Simulation summary

transition-state theory on ωB97M-V//r²SCAN+rVV10 run on amorphous SiO2 with 4.1 OH per nm², reaction O-H* + (O)2SiH(NMe2)* → (O)3SiH* + HNMe2 (later ligand exchange; following O-H* + SiH(NMe2)3 → O-SiH(NMe2)2* + HNMe2 and then O-H* + O-SiH(NMe2)2* → (O)2SiH(NMe2)* + HNMe2; the grafted Si is bonded to two O of the surface), 1.45 nm² cell (remark: r2SCAN+rVV10 missed its lab check on barriers; may be largely strain; one patch of a glass that a learned potential made; the products lie above the transition state) finished: base-10 logarithm of the barrier-crossing rate constant in s⁻¹ at 100 °C = 2.8, base-10 logarithm of the barrier-crossing rate constant in s⁻¹ at 200 °C = 4.7, base-10 logarithm of the barrier-crossing rate constant in s⁻¹ at 300 °C = 5.9, base-10 logarithm of the barrier-crossing rate constant in s⁻¹ at 400 °C = 6.8
transition-state theory on ωB97M-V//r²SCAN+rVV10 run on Ge(100)-(2×1):H, one H per surface dimer atom, reaction Ge-H* + AlMe3 → Ge-AlMe2* + CH4 (ligand exchange on a hydrogen-ended surface), 1.28 nm² surface cell (remark: not checked against measurements) finished: log10 k_ads→TS (k in s⁻¹) at 300 °C = 3.1, log10 k_ads→TS (k in s⁻¹) at 400 °C = 4.6
transition-state theory on rev-vdW-DF2//r²SCAN+rVV10 run on Ir(111) with 1.0×10¹⁴ Br/cm² on its terrace, etch step *IrBr + *Br → IrBr2(g) (the Ir is an adatom, and takes Br from the terrace), 1.02 nm² surface cell (remark: not checked against measurements; the products lie above the transition state; the saddle may be that of another motion) finished: log10 of the first-order rate constant k (s⁻¹) for crossing the barrier at 25 °C = 8.0, log10 of the first-order rate constant k (s⁻¹) for crossing the barrier at 250 °C = 9.9, log10 of the first-order rate constant k (s⁻¹) for crossing the barrier at 600 °C = 11.0
transition-state theory on HSE06-D3(BJ)//r²SCAN+rVV10 run on clean GaN(10-10), with one Sc atom in the nearest like top site that isn't bonded to the site, reaction NH3(g) → NH2* + H* (dissociative adsorption; NH2 goes to the Ga atom and H to the N atom) at two bonded surface atoms (bare Ga and bare N), 1.32 nm² cell (remark: r2SCAN+rVV10 missed its lab check on barriers; the adsorbed state is at another site) finished: log10 k_ads→TS (k in s⁻¹) at 700 °C = 9.1, log10 k_ads→TS (k in s⁻¹) at 900 °C = 9.9, log10 k_ads→TS (k in s⁻¹) at 1100 °C = 10.4
transition-state theory on RPBE//r²SCAN+rVV10 run on Si(100)-(2×1), with one H on each dimer atom, etch step (*Si)Si(OH)3 + H2O(g) + NH3(g) → *SiH + NH3(g) + Si(OH)4(g) (H2O breaking the last Si-Si back bond, with NH3 as the proton's relay; once the site has reacted with 2 H2O), 1.18 nm² cell (remark: r2SCAN+rVV10 missed its lab check on barriers) finished: log10 k_ads→TS (s⁻¹) at 25 °C, adsorbed state as reactant = -3.5, log10 k_ads→TS (s⁻¹) at 250 °C, adsorbed state as reactant = 2.9, log10 k_ads→TS (s⁻¹) at 600 °C, adsorbed state as reactant = 6.3
transition-state theory on ωB97M-V//r²SCAN+rVV10 run on bare GaN (101̄0) slab subjected to +3.0% in-plane strain, reaction NH3(g) → NH2* + H* (dissociative adsorption; NH2 goes to the Ga atom and H to the N atom) at two bonded surface atoms (bare Ga and bare N), 1.40 nm² surface cell (remark: r2SCAN+rVV10 missed its lab check on barriers) finished: log10 k_ads→TS (k in s⁻¹) at 700 °C = 9.3, log10 k_ads→TS (k in s⁻¹) at 900 °C = 10.0, log10 k_ads→TS (k in s⁻¹) at 1100 °C = 10.5
transition-state theory on r²SCAN+rVV10 run on clean Si0.5Ge0.5(001)-2×1, strained to the lattice of Si (−2.0%), reaction As (adatom) + Si (top layer) → As (top layer) + Si (adatom) (an adatom's exchange into the top layer), 2.36 nm² cell (remark: not checked against measurements; one random arrangement of the alloy) finished: base-10 logarithm of the barrier-crossing rate constant in s⁻¹ at 400 °C = 5.0, base-10 logarithm of the barrier-crossing rate constant in s⁻¹ at 600 °C = 6.9, base-10 logarithm of the barrier-crossing rate constant in s⁻¹ at 800 °C = 8.0, base-10 logarithm of the barrier-crossing rate constant in s⁻¹ at 1000 °C = 8.8
transition-state theory on rev-vdW-DF2//r²SCAN+rVV10 run on clean AlN(112̄0) surface, reaction Ga (adatom) + Al (top layer) → Ga (top layer) + Al (adatom) (an adatom's exchange into the top layer), 1.07 nm² surface cell (remark: not checked against measurements) finished: base-10 logarithm of the barrier-crossing rate constant in s⁻¹ at 1100 °C = 2.9, base-10 logarithm of the barrier-crossing rate constant in s⁻¹ at 1350 °C = 4.4, base-10 logarithm of the barrier-crossing rate constant in s⁻¹ at 1600 °C = 5.5
transition-state theory on r²SCAN+rVV10 run on otherwise H-saturated Si(001)(2×1), reaction Si2H6(g) → SiH3* + SiH3* (dissociative adsorption) at neighbouring atoms of two dimers in one row (bare Ge and bare Ge), 2.36 nm² surface cell (remark: this method missed its lab check on barriers) finished: log10 k_ads→TS (k in s⁻¹) at 800 °C = 10.0, log10 k_ads→TS (k in s⁻¹) at 1000 °C = 10.2
transition-state theory on RPBE//r²SCAN+rVV10 run on α-Al₂O₃(0001) slab with a fluorinated surface holding 10.2 F per nm², ligand transfer F* + AlCl(CH3)2 → CH3* + AlFCl(CH3), which hands CH3 to a top Al atom (originally bonded to 2 O and 2 F), 1.37 nm² surface cell (remark: r2SCAN+rVV10 missed its lab check on barriers; a higher saddle may lie on the way; the products lie above the transition state; the starting site has a lower form) finished: log10 k_ads→TS (s⁻¹) at 150 °C, adsorbed state as reactant = 4.0, log10 k_ads→TS (s⁻¹) at 250 °C, adsorbed state as reactant = 5.6, log10 k_ads→TS (s⁻¹) at 350 °C, adsorbed state as reactant = 6.7
transition-state theory on HSE06-D3(BJ)//r²SCAN+rVV10 with a ωB97M-V cluster correction run on H-passivated Si(001)-(2×1) with +1.5% biaxial in-plane strain, reaction Sn (second layer) + Si (top layer) → Sn (top layer) + Si (second layer) (direct exchange between the top two layers; the two bonded atoms swap places directly, with no adatom or vacancy to help), 2.44 nm² surface cell (remark: not checked against measurements) finished: base-10 logarithm of the barrier-crossing rate constant in s⁻¹ at 400 °C = -9.3, base-10 logarithm of the barrier-crossing rate constant in s⁻¹ at 600 °C = -3.9, base-10 logarithm of the barrier-crossing rate constant in s⁻¹ at 800 °C = -0.5, base-10 logarithm of the barrier-crossing rate constant in s⁻¹ at 1000 °C = 1.9
transition-state theory on r²SCAN+rVV10 run on clean InAs(110), reaction Bi (adatom) + As (top layer) → Bi (top layer) + As (adatom) (an adatom's exchange into the top layer), 1.57 nm² cell (remark: not checked against measurements; a lower path may exist) finished: base-10 logarithm of the barrier-crossing rate constant in s⁻¹ at 400 °C = 3.6, base-10 logarithm of the barrier-crossing rate constant in s⁻¹ at 550 °C = 5.2, base-10 logarithm of the barrier-crossing rate constant in s⁻¹ at 700 °C = 6.3
transition-state theory on rev-vdW-DF2//r²SCAN+rVV10 run on otherwise H-saturated Si(001)(2×1), reaction SiHCl3(g) → SiHCl2* + Cl* (dissociative adsorption; SiHCl2 goes to the C atom and Cl to the Si atom) at the two atoms of one dimer (bare Si and bare C), 2.36 nm² surface cell (remark: r2SCAN+rVV10 missed its lab check on barriers) finished: log10 k_ads→TS (k in s⁻¹) at 800 °C = 10.9, log10 k_ads→TS (k in s⁻¹) at 1000 °C = 11.1
transition-state theory on HSE06-D3(BJ)//r²SCAN+rVV10 run on otherwise adsorbate-free GaAs(110) surface, reaction CH3* + H* → CH4(g) (recombinative desorption) at two bonded surface atoms (Ga-CH3 and As-H), 1.35 nm² surface cell (remark: r2SCAN+rVV10 missed its lab check on barriers; a higher saddle may lie on the way) finished: base-10 logarithm of the barrier-crossing rate constant in s⁻¹ at 400 °C = 1.3, base-10 logarithm of the barrier-crossing rate constant in s⁻¹ at 550 °C = 3.5, base-10 logarithm of the barrier-crossing rate constant in s⁻¹ at 700 °C = 5.0
transition-state theory on RPBE//r²SCAN+rVV10 run on Rh(111) with 6.0 Cl per nm² on its terrace, etch step *RhCl2 + *Cl → RhCl3(g) (the Rh is an adatom, and takes Cl from the terrace), 0.99 nm² cell (remark: not checked against measurements; another form of the site takes a further ligand with no barrier; its electronic state is in doubt; r2SCAN+rVV10's magnetism here may be an artefact; the products lie above the transition state) finished: log10 of the first-order rate constant k (s⁻¹) for crossing the barrier at 25 °C = 8.5, log10 of the first-order rate constant k (s⁻¹) for crossing the barrier at 250 °C = 10.1, log10 of the first-order rate constant k (s⁻¹) for crossing the barrier at 600 °C = 11.0
transition-state theory on HSE06-D3(BJ)//r²SCAN+rVV10 run on H-covered Ge(001)-2×1, reaction C (second layer) + Ge (top layer) → C (top layer) + Ge (second layer) (direct exchange between the top two layers; the two bonded atoms swap places directly, with no adatom or vacancy to help), 2.56 nm² cell (remark: not checked against measurements; a structure isn't fully relaxed; the path was followed in a higher electronic state) finished: base-10 logarithm of the barrier-crossing rate constant in s⁻¹ at 300 °C = -10.2, base-10 logarithm of the barrier-crossing rate constant in s⁻¹ at 400 °C = -6.6, base-10 logarithm of the barrier-crossing rate constant in s⁻¹ at 500 °C = -3.9
transition-state theory on RPBE//r²SCAN+rVV10 run on hydroxylated (0001) surface of hexagonal La₂O₃ with 10.0 OH groups per nm², reaction O-H* + O-Hf(NEtMe)3* → (O)2Hf(NEtMe)2* + HNEtMe (later ligand exchange; following O-H* + Hf(NEtMe)4 → O-Hf(NEtMe)3* + HNEtMe; the grafted Hf is bonded to one O and one OH of the surface), 1.20 nm² surface cell (remark: r2SCAN+rVV10 missed its lab check on barriers) finished: base-10 logarithm of the barrier-crossing rate constant in s⁻¹ at 100 °C = 7.7, base-10 logarithm of the barrier-crossing rate constant in s⁻¹ at 200 °C = 8.8, base-10 logarithm of the barrier-crossing rate constant in s⁻¹ at 300 °C = 9.5, base-10 logarithm of the barrier-crossing rate constant in s⁻¹ at 400 °C = 10.0
transition-state theory on rev-vdW-DF2//r²SCAN+rVV10 run on clean Mo(110), reaction SiH2Cl* → SiH2* + Cl* (further dissociation; following SiH2Cl2 → SiH2Cl* + Cl*; the grafted Si is bonded to three Mo of the surface), 1.12 nm² surface cell (remark: not checked against measurements) finished: base-10 logarithm of the barrier-crossing rate constant in s⁻¹ at 100 °C = 10.4, base-10 logarithm of the barrier-crossing rate constant in s⁻¹ at 200 °C = 10.8, base-10 logarithm of the barrier-crossing rate constant in s⁻¹ at 300 °C = 11.2, base-10 logarithm of the barrier-crossing rate constant in s⁻¹ at 400 °C = 11.4
transition-state theory on r²SCAN+rVV10 run on Pt(111) with 8.4×10¹⁴ F/cm² on its terrace, etch step *PtF4 + *F → PtF5(g) (the Pt is an adatom, and takes F from the terrace), 1.07 nm² surface cell (remark: not checked against measurements; a higher saddle may lie on the way; its electronic state is in doubt; the products lie above the transition state) finished: log10 of the first-order rate constant k (s⁻¹) for crossing the barrier at 25 °C = -0.8, log10 of the first-order rate constant k (s⁻¹) for crossing the barrier at 250 °C = 5.0, log10 of the first-order rate constant k (s⁻¹) for crossing the barrier at 600 °C = 8.1
transition-state theory on r²SCAN+rVV10 run on fluorinated wurtzite ZnO (101̄0) surface with an F coverage of 11.9 nm⁻², ligand transfer F* + Al(CH3)3 → CH3* + AlF(CH3)2, which hands CH3 to a top Zn atom (originally bonded to 4 F and 1 O), 1.34 nm² surface cell (remark: this method missed its lab check on barriers; a higher saddle may lie on the way; a lower path may exist; the products lie above the transition state; the saddle may be that of another motion; the surface is metastable, as it has a lower form) finished: log10 k_ads→TS (s⁻¹) at 150 °C, adsorbed state as reactant = 12.0
transition-state theory on RPBE//r²SCAN+rVV10 run on non-crystalline HfO₂ with 6.7 surface OH per nm², reaction O-H* + ZrCl4 → O-ZrCl3* + HCl (first ligand exchange), 1.19 nm² surface cell (remark: r2SCAN+rVV10 missed its lab check on barriers; one patch of a glass that a learned potential made; the saddle may be that of another motion) finished: log10 k_ads→TS (k in s⁻¹) at 100 °C = 3.3, log10 k_ads→TS (k in s⁻¹) at 200 °C = 5.5, log10 k_ads→TS (k in s⁻¹) at 300 °C = 7.0, log10 k_ads→TS (k in s⁻¹) at 400 °C = 8.0
transition-state theory on rev-vdW-DF2//r²SCAN+rVV10 run on Ta(110) with 3.3×10¹⁴ Cl/cm² on its terrace, etch step *TaCl + *Cl → TaCl2(g) (the Ta is an adatom, and takes Cl from the terrace), 1.23 nm² surface cell (remark: not checked against measurements; the products lie above the transition state) finished: log10 of the first-order rate constant k (s⁻¹) for crossing the barrier at 25 °C = 7.3, log10 of the first-order rate constant k (s⁻¹) for crossing the barrier at 250 °C = 9.8, log10 of the first-order rate constant k (s⁻¹) for crossing the barrier at 600 °C = 11.1
transition-state theory on rev-vdW-DF2//r²SCAN+rVV10 run on clean Co(0001), reaction MoCl4* → MoCl3* + Cl* (further dissociation; following MoCl5 → MoCl4* + Cl*; the grafted Mo is bonded to seven Co of the surface), 0.84 nm² surface cell (remark: not checked against measurements; its electronic state is in doubt) finished: base-10 logarithm of the barrier-crossing rate constant in s⁻¹ at 100 °C = 10.2, base-10 logarithm of the barrier-crossing rate constant in s⁻¹ at 200 °C = 10.8, base-10 logarithm of the barrier-crossing rate constant in s⁻¹ at 300 °C = 11.2, base-10 logarithm of the barrier-crossing rate constant in s⁻¹ at 400 °C = 11.5
transition-state theory on RPBE//r²SCAN+rVV10 run on pristine AlN(101̄0) surface, reaction Hf(NMe2)4 → Hf(NMe2)3* + NMe2* (dissociative adsorption), 0.93 nm² surface cell (remark: r2SCAN+rVV10 missed its lab check on barriers; a barrierless path may exist; a higher saddle may lie on the way; a lower path may exist; crowded by its periodic images; the saddle covers only a later part of the step) finished: log10 k (s⁻¹) for barrier crossing from the initial state of the path, 100 °C = 11.5, log10 k (s⁻¹) for barrier crossing from the initial state of the path, 200 °C = 11.8, log10 k (s⁻¹) for barrier crossing from the initial state of the path, 300 °C = 12.0, log10 k (s⁻¹) for barrier crossing from the initial state of the path, 400 °C = 12.2